Calculated properties

Q: What does HSE06-D3(BJ)//r2SCAN+rVV10 with a ωB97M-V cluster correction give for the reaction In-O-H* + SiCl4 → In-O-SiCl3* + HCl (next cycle's ligand exchange; following O-H* + InMe3 → O-InMe2* + CH4 and then O-InMe2* + H2O → O-InMe(OH)* + CH4 and then O-InMe(OH)* + H2O → O-In(OH)2* + CH4; the grafted In is bonded to one O and one OH of the surface) on α-cristobalite SiO2(101) with a single-silanol surface concentration of 4.9 × 10¹⁴ cm⁻² (periodic cell with a 1.63 nm² cross section) (remark: not checked against measurements; the starting surface has a lower form)?
A: The E_ads before reaction (negative = bound) is -0.56 eV.

Q: What does RPBE//r2SCAN+rVV10 give for the ligand transfer F* + WCl6 → Cl* + WFCl5, which hands Cl to a top Zn atom (originally bonded to 4 F and 1 O) on fluorinated wurtzite ZnO(10-10), with 11.9 F per nm² (1.34 nm² cell) (remark: not checked against measurements; the surface is metastable, as it has a lower form)?
A: The reactant adsorption energy before reaction (negative means binding) is 0.59 eV, the reaction energy from the separated reactants to the separated products is -0.67 eV, the ΔE from separated reactants to adsorbed products, prior to desorption is 0.91 eV and the desorption energy of the gaseous reaction product is -1.58 eV.

Q: What does r2SCAN+rVV10 give for the etch step (*Ge)(*GeF)GeF2 + H2O(g) → (*Ge)GeF2(OH) + *GeHF (H2O breaking the Ge-Ge chain bond; once the site has reacted with 1 F2) on Ge(110):F (1 F per top Ge) (periodic slab with a lateral area of 1.36 nm²) (remark: not checked against measurements)?
A: The E_ads of the reactant (negative if bound) is -0.79 eV and the E_rxn (product minus isolated reactants) is -0.56 eV.

Q: What does rev-vdW-DF2//r2SCAN+rVV10 give for the reaction N-H* + TiBr4 → N-TiBr3* + HBr (first ligand exchange) on TiN(111), with a full layer of NH in the places of the next N (0.93 nm² slab cell) (remark: not checked against measurements)?
A: The reactant adsorption energy (negative if bound) is -0.95 eV, the reaction energy from separated reactants to separated products is -0.02 eV, the energy of reaction from isolated reactants to isolated products, at the best site identified is -0.77 eV, the energy of the adsorbed products relative to the separated reactants, before desorption is -0.50 eV and the energy cost of desorbing the gaseous product from the surface is 0.48 eV.

Q: What does ωB97M-V//r2SCAN+rVV10 give for the reaction O-H* + GaBr3 → O-GaBr2* + HBr (first ligand exchange) on (010)-oriented β-Ga2O3 with a hydroxylated surface, 5.8 terminal and 5.8 bridge-bonded OH per nm² (1.37 nm² slab cell) (remark: not checked against measurements)?
A: The reactant adsorption energy (negative if bound) is -1.86 eV, the reaction energy from separated reactants to separated products is -0.72 eV, the energy of reaction from isolated reactants to isolated products, at the best site identified is -1.22 eV, the energy of the adsorbed products relative to the separated reactants, before desorption is -1.05 eV and the energy cost of desorbing the gaseous product from the surface is 0.33 eV.

Task: estimate the HSE06-D3(BJ)//r2SCAN+rVV10 result for the ligand transfer F* + TiCl4 → Cl* + TiFCl3, which hands Cl to a top Zr atom (originally bonded to 6 F; already with 2 Cl in place of as many F) on β-ZrF4(100) slab (lateral cell area of 1.54 nm²) (remark: not checked against measurements).
Answer: reactant adsorption energy before reaction (negative means binding) -0.77 eV

Task: estimate the HSE06-D3(BJ)//r2SCAN+rVV10 result for the reaction H2S(g) → SH* + H* (dissociative adsorption) at facing atoms of two dimer rows (bare Si and bare Si) on clean Si(001)-(2×1) surface (2.36 nm² slab cell) (remark: not checked against measurements).
Answer: reactant adsorption energy (negative if bound) -1.09 eV

Task: estimate the rev-vdW-DF2//r2SCAN+rVV10 result for the etch step (*N)SiF3 + HF(g) → *NH + SiF4(g) (HF breaking the last Si-N back bond; once the site has reacted with 2 HF; the site also has a dative bond to *NH2) on amorphous Si3N4 slab bearing 4.3 NH2 and 4.3 NH per square nanometer of surface (1.16 nm² surface cell, reaction at Si breaking its 1.73 Å bond, initial-state bond distances 1.61, 1.61, 1.63 Å (F) and 1.73, 2.15 Å (N)) (remark: not checked against measurements; one patch of a glass that a learned potential made; one site of one small amorphous model; the surface is metastable, as it has a lower form).
Answer: E_ads of the reactant (negative if bound) -0.85 eV

Task: estimate the ωB97M-V//r2SCAN+rVV10 result for the reaction N-H* + AlHMe2 → N-AlMe2* + H2 (first ligand exchange) on AlN(10-10) surface with every top-layer Al capped by one NH2 and every top-layer N capped by one H (0.93 nm² slab cell) (remark: not checked against measurements).
Answer: reactant adsorption energy (negative if bound) -1.71 eV, reaction energy from separated reactants to separated products -2.02 eV, energy of reaction from isolated reactants to isolated products, at the best site identified -2.36 eV and energy of the adsorbed products relative to the separated reactants, before desorption -0.95 eV

Q: What does rev-vdW-DF2//r2SCAN+rVV10 give for the reaction O-H* + TiCl4 → O-TiCl3* + HCl (first ligand exchange) on monoclinic ZrO2(-111) bearing 2.3 terminal OH, 2.3 bridging OH and 2.3 H2O per nm² (hydroxylated) (periodic cell with a 1.33 nm² cross section) (remark: not checked against measurements; includes a rearrangement of the surface; other bonds change too)?
A: The E_ads before reaction (negative = bound) is -1.77 eV.

Task: estimate the rev-vdW-DF2//r2SCAN+rVV10 result for the ligand transfer F* + AlCl(CH3)2 → CH3* + AlFCl(CH3), which hands CH3 to a top Al atom (originally bonded to 3 O and 3 F; already with 2 CH3 in place of as many F) on fluorinated α-Al2O3 (0001) surface with an F coverage of 15.3 nm⁻² (lateral cell area of 1.37 nm²) (remark: not checked against measurements).
Answer: reactant adsorption energy before reaction (negative means binding) -0.41 eV

Q: What does r2SCAN+rVV10 give for the etch step CF4(g) → CF3 (near the surface, with no covalent bond to it) + F (on 1 Ga) (CF4 breaking its C-F bond) on clean GaP(110) slab (lateral cell area of 1.25 nm²) (remark: not checked against measurements)?
A: The reactant adsorption energy before reaction (negative means binding) is -0.24 eV and the reaction energy of the same dissociation from separated reactants to the lowest-energy product found (bonding may differ from the equation) is -0.72 eV.

Task: estimate the ωB97M-V//r2SCAN+rVV10 result for the reaction SiH2Cl2(g) + H* → SiH2Cl* + HCl(g) (exchange with a surface group; the molecule's Cl atom bonds to the surface group's H atom, and the rest of the molecule stays on the surface) at a surface N adatom on H-covered GaN(0001) surface with (2×2) periodicity and N adatoms (1.05 nm² slab cell) (remark: not checked against measurements).
Answer: reactant adsorption energy (negative if bound) -0.42 eV, reaction energy from separated reactants to separated products -0.27 eV, energy of the adsorbed products relative to the separated reactants, before desorption -0.63 eV and energy cost of desorbing the gaseous product from the surface 0.36 eV

Task: estimate the RPBE//r2SCAN+rVV10 result for the ligand transfer F* + Hhfac → hfac* + HF, which hands hfac to a top Al atom (originally bonded to 4 F and 2 O) on non-crystalline AlOF (lateral cell area of 1.39 nm²) (remark: not checked against measurements; one site of one small amorphous model; the starting site has a lower form).
Answer: reactant adsorption energy before reaction (negative means binding) 0.08 eV and reaction energy from the separated reactants to the separated products 1.49 eV

Q: What does rev-vdW-DF2//r2SCAN+rVV10 give for the reaction OH* + EtOH → OEt* + H2O (surface group's replacement) on hydroxylated m-HfO2(-111) surface with 2.3 nm⁻² terminal and 2.3 nm⁻² bridging OH (periodic cell with a 1.31 nm² cross section) (remark: not checked against measurements)?
A: The E_ads before reaction (negative = bound) is -1.35 eV, the reaction energy from separated reactants to separated products is -0.05 eV, the energy of reaction ΔE_r at the most favourable site studied (reactants and products both separated) is -0.16 eV, the reaction energy ΔE_r before product desorption, referenced to the separated reactants is -1.06 eV and the ΔE for desorption of the volatile product is 1.00 eV.

Q: What does r2SCAN+rVV10 give for the etch step NF3(g) → 2 F (each on 3 Ta) + NF (on 3 Ta) (NF3 breaking its N-F bond) on clean Ta-terminated θ-TaN(0001) (lateral cell area of 0.89 nm²) (remark: not checked against measurements; its electronic state is in doubt; the surface is metastable, as it has a lower form)?
A: The reactant adsorption energy before reaction (negative means binding) is -0.55 eV and the energy change from the separated reactants to the product is -12.23 eV.

Q: What does r2SCAN+rVV10 give for the reaction O-Ti(OiPr)3* + H2O → O-Ti(OH)(OiPr)2* + iPrOH (co-reactant's ligand exchange; following O-H* + Ti(OiPr)4 → O-Ti(OiPr)3* + iPrOH; the grafted Ti is bonded to two O and one OH of the surface) on amorphous Ta2O5 with 4.7×10¹⁴ OH/cm² (1.27 nm² slab cell) (remark: not checked against measurements; one patch of a glass that a learned potential made)?
A: The reactant adsorption energy (negative if bound) is -0.74 eV, the reaction energy from separated reactants to separated products is 1.05 eV, the energy of reaction from isolated reactants to isolated products, at the best site identified is 0.12 eV, the energy of the adsorbed products relative to the separated reactants, before desorption is 0.15 eV and the energy cost of desorbing the gaseous product from the surface is 0.91 eV.

Q: What does rev-vdW-DF2//r2SCAN+rVV10 give for the reaction O-H* + SiH2Cl2 → O-SiH2Cl* + HCl (first ligand exchange) on OH-covered a-InGaZnO4 with 6.9 OH sites per nm² (periodic cell with a 1.16 nm² cross section) (remark: not checked against measurements; one patch of a glass that a learned potential made)?
A: The E_ads before reaction (negative = bound) is -0.93 eV, the reaction energy from separated reactants to separated products is -0.40 eV, the energy of reaction ΔE_r at the most favourable site studied (reactants and products both separated) is -0.58 eV, the reaction energy ΔE_r before product desorption, referenced to the separated reactants is -0.90 eV and the ΔE for desorption of the volatile product is 0.50 eV.

Q: What does RPBE//r2SCAN+rVV10 give for the reaction HCl(g) → Cl* + H* (dissociative adsorption) at two atoms of one trimer (bare As and bare As) on clean GaAs(111)B-2×2 (1.66 nm² cell) (remark: not checked against measurements)?
A: The reactant adsorption energy (negative if bound) is -0.07 eV, the energy change on going from the separated reactants to the product is 1.21 eV and the reaction energy ΔE, separated reactants → product, at the most favorable site found is 1.22 eV.

Q: What does rev-vdW-DF2//r2SCAN+rVV10 give for the reaction O-H* + TaCl5 → O-TaCl4* + HCl (first ligand exchange) on La2O3 (0001) (hexagonal, hydroxylated, 10.0 OH/nm²) (1.20 nm² slab cell) (remark: not checked against measurements; other bonds change too)?
A: The reactant adsorption energy (negative if bound) is -3.58 eV.

Q: What does HSE06-D3(BJ)//r2SCAN+rVV10 give for the reaction Ga(CH3)3(g) + H* → Ga(CH3)2* + CH4(g) (exchange with a surface group; the two bonds swap partners) at a surface Ge atom next to Si on hydrogen-terminated Si(001)-2×1 surface (periodic cell with a 2.36 nm² cross section) (remark: not checked against measurements)?
A: The E_ads before reaction (negative = bound) is -0.54 eV, the reaction energy from separated reactants to separated products is -1.25 eV, the reaction energy ΔE_r before product desorption, referenced to the separated reactants is -1.43 eV and the ΔE for desorption of the volatile product is 0.17 eV.

Q: What does HSE06-D3(BJ)//r2SCAN+rVV10 give for the etch step NF3(g) → 2 F (each on 1 Ti) + NF (on 1 O), with the surface's Ti-O parted (NF3 breaking its N-F bond) on (110) face of rutile TiO2 without adsorbates (lateral cell area of 1.15 nm²) (remark: not checked against measurements; sensitive to the slab's thickness)?
A: The reactant adsorption energy before reaction (negative means binding) is -0.39 eV and the energy change from the separated reactants to the product is -3.68 eV.

Task: estimate the rev-vdW-DF2//r2SCAN+rVV10 result for the reaction SiHCl3(g) → SiHCl2* + Cl* (dissociative adsorption; SiHCl2 goes to the Ge atom and Cl to the B atom) at the two atoms of one dimer (bare Ge and bare B) on otherwise H-passivated Ge(001)-2×1 surface (2.56 nm² slab cell) (remark: not checked against measurements).
Answer: reactant adsorption energy (negative if bound) -0.35 eV and reaction energy ΔE, separated reactants → product, at the most favorable site found -1.59 eV

Q: What does RPBE//r2SCAN+rVV10 give for the reaction O-H* + ZnEt2 → O-ZnEt* + C2H6 (first ligand exchange) on hydroxylated MgO(111), with 13.1 bridging OH per nm² (periodic cell with a 0.91 nm² cross section) (remark: not checked against measurements)?
A: The E_ads before reaction (negative = bound) is 0.44 eV, the reaction energy from separated reactants to separated products is -0.62 eV, the reaction energy ΔE_r before product desorption, referenced to the separated reactants is -0.41 eV and the ΔE for desorption of the volatile product is -0.21 eV.